Calculated properties

Q: What does r2SCAN give for Mg4InGa15 in P4/mmm?
A: The ΔHf is 0.00 eV/atom.